Computed values

cubic Co (cobalt) in Fm-3m, #225, adsorbed Cl* on the (111) facet, Cl in a mid-terrace fcc site on unreconstructed vicinal (332), coordinated to 3 terrace Co, close-packed B-type steps (triangular microfacet), terrace width 11.3 Å, one Cl per 7.3 Å of step
functional: r2SCAN+rVV10 on rescaled PBEsol geometries
magnetic moment of Cl: 0.1 μB